Sc₃AlN₄ in R-3m, rhombohedral, uniaxial strain ∥ [0001]: -2.4%
functional: GGA-PBEsol
E_strained − E_unstrained: 8.407 meV atom⁻¹
tension-positive uniaxial stress: -10.40 GPa